Computed values

compound & system & functional & remark & result \\
\hline
fluorinated (001)-oriented m-HfO$_{2}$ slab with 7.6 bridge-bonded F atoms per nm² & B atom (in B2H6; bonded to 3 H, and to O of the surface) of reacted B2H6 (rearranged), surface concentration Γ = 0.95 nm⁻² & PBEsol ΔSCF on r2SCAN+rVV10 geometries & its lab check passed, but had no case like this; one of several forms of this termination; the surface is metastable, as it has a lower form; other products may be lower & core-level B 1s binding energy (from the vacuum level of the adsorbate-free surface, calibrated to one measured line) 195.47 eV \\
α-GaN & Cd$_{Ga}$-S$_{N}$, charge 0, Cs symmetry, local vibrational mode: the 3rd highest of 3, mainly a stretch of Cd-S, in a phonon gap & RPBE at r2SCAN's lattice & its lab check passed, but had no case like this & harmonic wavenumber 371 cm-1 \\
substitutional indium (In_Hf) near the interface in an amorphous HfO$_{2}$-on-InGa$_{3}$Zn$_{2}$O$_{8}$ stack, both layers amorphous & within a-HfO$_{2}$, 0.6 Å beyond interface 2, first shell of 6 O & HISS & one site in one model; a metastable level in HSE06; the same calculation in HSE06 missed its lab check & transition level above valence band of amorphous InGa3Zn2O8 (0/-1) 1.37 eV \\
bare AlN(10-10) & recoil ejection of Al from the surface, kick along the outward normal to the Al atom, which has 4 Al-N bonds to the surface and lies 0.76 Å below the highest atom, 0.93 nm² cell at 0 K & r2SCAN molecular dynamics & not checked against measurements; from the kinematics of one elastic head-on hit from behind, so not a sputtering threshold & minimum He ion energy to give the threshold recoil 38.0 eV; minimum Ne ion energy to give the threshold recoil 17.5 eV; minimum Ar ion energy to give the threshold recoil 17.8 eV; minimum Kr ion energy to give the threshold recoil 23.2 eV; minimum Xe ion energy to give the threshold recoil 30.2 eV; minimum electron energy to give the threshold recoil 179 keV \\
amorphous In-Zn-O with In:Zn = 1:1 & O atom (neighbours In at 2.05 Å (which has 4 O), In at 2.06 Å (5 O), In at 2.15 Å (6 O); 3.3 Å from the defect) at an O vacancy (charge +2; the missing O was bonded to 4 In; nearest metals In at 2.3 Å, In at 2.5 Å, In at 2.7 Å, In at 2.8 Å and Zn at 3.1 Å), spectral broadening 1 eV, measured ZnO peak used as the energy calibration standard & r2SCAN with half a core hole & not checked against measurements; a learned potential made the glass; includes a lasting rearrangement of the glass & peak cross-section of the O K-edge absorption (1st of 2 peaks) 1.04 Mb; peak cross-section of the O K-edge absorption (2nd of 2 peaks) 0.85 Mb \\
InGaZnO$_{4}$ (amorphous) & O atom (bonded to 1 In and 2 Ga; 2.67 Å from the defect) at an O vacancy holding one H (charge -1; as H on metal; the missing O was bonded to 2 In, 1 Ga and 1 Zn; nearest metals In at 1.8 Å, Zn at 1.9 Å, Ga at 2.3 Å, In at 2.6 Å and Zn at 3.0 Å) & DFT (r2SCAN) & not checked against measurements; a learned potential made the glass; it may ionize in a larger cell; metals trap two of the electrons, and in HSE06 such forms are almost never as stable as charge +1; without the cell's charged background, about 0.2 eV higher per unit of positive charge; with the core hole its sign may differ & initial-state O 1s binding-energy shift (relative to its element's mean in the defect-free film) -0.68 eV; initial-state O 1s binding-energy shift (relative to the same atom without the defect) -0.12 eV \\
amorphous InGaZnO_x (In/Ga/Zn molar ratio 3/1/2) & O atom (bonded to 4 In; 3.21 Å from the defect) at interstitial H (charge +1; as a hydroxyl; nearest metals Zn at 2.5 Å, In at 2.5 Å, In at 2.8 Å, In at 2.9 Å and Ga at 2.9 Å) & DFT (r2SCAN) & such values missed their lab check; a learned potential made the glass & quadrupole coupling C_Q of ¹⁷O -1.59 MHz; field-gradient asymmetry η 0.70 \\
an O vacancy with added H near the interface of SiO2 on the polar faces of 4H-SiC & 5.0 Å into the amorphous SiO2 from interface 1, the Si face, (0001), of 4H-SiC against SiO2 & hybrid DFT (HSE06) & one site in one model; shallow levels aren't counted & stable charge with the Fermi level at the VBM of 4H-SiC 1 e; stable charge with the Fermi level at the CBM of 4H-SiC 0.00 e \\